DFT results

## Sb_i in amorphous Ti42Si8N50, starting positions at the largest voids, after relaxation, mean over sites
DFT (r2SCAN) results
remark: a learned potential made the glass
electrons lost by Sb at the lowest-barrier hop's transition state (Bader analysis): -0.50 e
volume of the Bader basin of Sb at the easiest hop's saddle: 31.3 Å³
magnetic moment of Sb at the saddle point of the lowest-barrier hop: 0 μB
minimum Sb–neighbour separation at the saddle point of the most facile hop: 2.33 Å

## Sb_i in amorphous W50Si20N30, starting positions at the largest voids, after relaxation, mean over sites
DFT (r2SCAN) results
remark: a learned potential made the glass
electrons lost by Sb at the lowest-barrier hop's transition state (Bader analysis): -0.15 e
volume of the Bader basin of Sb at the easiest hop's saddle: 21.8 Å³
magnetic moment of Sb at the saddle point of the lowest-barrier hop: 0 μB
minimum Sb–neighbour separation at the saddle point of the most facile hop: 2.65 Å

## Sb_i in amorphous AlN, defect charge +2, energetically preferred site of each cell, arithmetic mean over cells
DFT (r2SCAN) results
remark: a learned potential made the glass
Bader charge of Sb: 0.87 e
total magnetisation: 1 μB

## dimolybdenum nitride (#141), Sb-for-Mo substitution (SbMo)
DFT (r2SCAN) results
Bader charge on Sb: 0.33 e
magnetic moment on the Sb atom: 0 μB
Ω_rel: 6.6 Å³
shortest antimony-nitrogen distance: 2.34 Å
shortest antimony-molybdenum distance: 2.74 Å

## α-cristobalite SiO2(101) with 4.9 single silanols per nm², Sb atom (in C2H6OSSb; bonded to O and S, and to O of the surface) of the adsorbed product of the step O-Sb(OEt)2* + H2S → O-Sb(OEt)(SH)* + EtOH (earlier: Sb(OEt)3 binds at O-H and loses OEt as EtOH), coverage 0.61 per nm²
r2SCAN on r2SCAN+rVV10 geometries results
remark: the product may have lower forms; less sure, as electrons probably drifted into a level that the hole pulls down
q_Bader(Sb) with the core hole (hole charge included): 2.00 e
adsorbate's uptake of Bader electrons in response to core ionisation (overstates the charge transfer): 0.22

## zinc-blende gallium(III) antimonide, O-for-Sb substitution (OSb), charge +1, atom: Sb with 4 Ga at 2.60 to 2.68 Å, 5.0 Å from the defect
DFT (r2SCAN) results
ground-state partial charge on antimony from Bader analysis: -0.31 e
change in Sb Bader charge relative to the perfect crystal: 0.00 e

## WC (P-6m2), Sb migration by the vacancy mechanism, on W's site, paired with a vacancy of W
DFT (r2SCAN) results
Q_Bader(Sb), lowest-energy state: 1.16 e
magnetic moment of Sb in the lowest-energy state: 0 μB
ΔV_rel (ground state): 3.7 Å³
shortest Sb-C distance in the lowest-energy state: 2.37 Å
shortest Sb-W distance in the lowest-energy state: 2.93 Å

## tantalum mononitride (#187), Sb diffusion via vacancies, N-site substitutional–vacancy pair, vacancy also on the N site
DFT (r2SCAN) results
remark: a structure wasn't relaxed in its final electronic state
q_Bader(Sb) at the transition state: -0.80 e
transition-state antimony magnetic moment: 0 μB
relaxation volume at the saddle point: 23.7 Å³
minimum Sb-Ta distance at the transition state: 2.43 Å
minimum Sb-N distance at the transition state: 2.95 Å